DFT results

CaMn2O(PO4)2 in Pnma
functional: HSE06
calculated smallest valence-to-conduction band separation at the same k-point: 2.35 eV

C11H10Br2N4 in C2/c
functional: r²SCAN+rVV10
m_e*: 7.10 m₀

C12H22B12Cl12N4 in P-1
functional: r²SCAN+rVV10
occupation n_2p per N atom: 3.1
nitrogen 2p band centre (filled states only, valence band top at zero): -5.84 eV
occupation n_3p per Cl atom: 5.3
chlorine 3p band centre (filled states only, valence band top at zero): -2.37 eV

LaAu8Ga4 in I4/mmm
functional: r2SCAN
electronic density of states N(E_F) with SO coupling: 0.34 per eV per atom